{"compound": "CsLiPdF6", "space_group": "P312", "method": "r²SCAN + spin-orbit coupling", "valence spin splitting [meV]": 23, "conduction spin splitting [meV]": 3}
{"compound": "NaMgAuTe2", "space_group": "P2/c", "method": "r²SCAN+rVV10", "formation energy [eV per atom]": -0.72}
{"compound": "RbCeCdSe3", "space_group": "Cmcm", "method": "r²SCAN+rVV10", "mean electron effective mass [electron masses]": 23.00}
{"compound": "PtCrTe4", "space_group": "P2/m", "method": "r²SCAN+rVV10", "elastic constant (C46) [GPa]": 9.5}
{"compound": "yttrium dialuminide", "space_group": "Fd-3m", "method": "r²SCAN", "interband ε2 (3 eV)": 14, "interband ε2 (5 eV)": 6.1}
{"compound": "beta-barium hydroxide", "method": "r²SCAN", "elastic constant (C44) [GPa]": 18.0, "elastic constant (C55) [GPa]": 23.6, "elastic constant (C66) [GPa]": 23.7, "elastic constant (C15) [GPa]": -8.8, "elastic constant (C25) [GPa]": -1.1, "elastic constant (C35) [GPa]": -3.5}
{"compound": "BaHfSe3", "space_group": "C2/c", "method": "r²SCAN", "r2SCAN gap without the coupling [eV]": 0.20}
{"compound": "NiVTe", "space_group": "P-3m1", "method": "HSE", "theoretical band gap [eV]": 0.17}
{"compound": "KCeHg2Br8", "space_group": "P-1", "method": "r²SCAN+rVV10", "electron mass within layers [m_e]": 0.57, "electron density of states mass [m_e]": 0.58, "effective density of conduction states at 300 K [per cm³]": 1.1e+19, "distance to the next conduction band of its spin [eV]": 0.28, "distance to the conduction bottom of the other spin [eV]": 0.01, "hole density of states mass [m_e]": 19}
{"compound": "Co3Si", "space_group": "Fm-3m", "method": "r²SCAN", "colour CIELAB (L*)": 82, "colour CIELAB (a*)": -16, "colour CIELAB (b*)": 9, "colour CIELAB (C*)": 18}
{"compound": "Ni5IrZn4", "space_group": "P4/mmm", "method": "r²SCAN", "colour CIELAB (L*)": 83, "colour CIELAB (a*)": -2, "colour CIELAB (b*)": 8, "colour CIELAB (C*)": 8}
{"compound": "Co2ZnGe", "space_group": "P4/mmm", "method": "r²SCAN", "volume [Å³ per atom]": 11.6}
{"compound": "Ti5Ge3", "space_group": "P63/mcm", "method": "r²SCAN", "elastic constant (C11) [GPa]": 273, "elastic constant (C12) [GPa]": 116, "elastic constant (C13) [GPa]": 51.7, "elastic constant (C33) [GPa]": 274, "elastic constant (C44) [GPa]": 84.7}
{"compound": "Rb2NaAcBr6", "space_group": "P21/c", "method": "r²SCAN+rVV10", "band centre from the valence band top (filled shells, Br 4p) [eV]": -0.65}
{"compound": "Cr2Mn4Ga3N3", "space_group": "C2/c", "method": "r²SCAN", "plasma frequency [eV]": 1.92, "rms Fermi velocity [×10⁵ m/s]": 2.32, "resistivity times mean free path [×10⁻¹⁶ Ω m²]": 34.2, "lowest plasma frequency [eV]": 1.44, "highest plasma frequency [eV]": 2.23, "resistivity times mean free path along best axis [×10⁻¹⁶ Ω m²]": 26.8}
{"compound": "BaBi3Fe3TiO12", "space_group": "R3", "method": "r²SCAN+U shifted to the HSE06 gap", "refractive index at 589 nm (across c)": 2.51, "refractive index at 589 nm (along c)": 2.41}
{"compound": "In3Te", "space_group": "P63/mmc", "method": "r²SCAN+rVV10", "resistivity times mean free path along worst axis [×10⁻¹⁶ Ω m²]": 19.7}
{"compound": "Tl2AsCl5", "space_group": "I4mm", "method": "r²SCAN+rVV10", "volume [Å³ per atom]": 28.3}
{"compound": "Sr3As4S9", "space_group": "Pna21", "method": "r²SCAN", "electron mass (along c) [m_e]": 0.62, "electron mass (along b) [m_e]": 3.6, "electron mass (along a) [m_e]": 5.8}
{"compound": "AuOsBr6", "space_group": "C2/m", "method": "r²SCAN+rVV10", "electron mass (at 2° from [101]) [m_e]": 0.79, "electron mass (along b) [m_e]": 6.7, "electron mass (along [10−1]) [m_e]": 31}
{"compound": "rubidium dichloroiodide", "space_group": "R-3m", "method": "HSE", "theoretical band gap [eV]": 3.11}
{"compound": "CaReO4Cl", "space_group": "C2/m", "method": "r²SCAN", "formation energy [eV per atom]": -2.27}
{"compound": "PdPt6Ag", "space_group": "Amm2", "method": "r²SCAN", "states at the Fermi level [per eV per atom]": 1.47}
{"compound": "Ba2MgZrS5", "space_group": "Cmc21", "method": "r²SCAN+rVV10", "energy above hull [meV/atom]": 39, "cohesive energy [eV/atom]": 5.16, "density [g/cm³]": 4.02}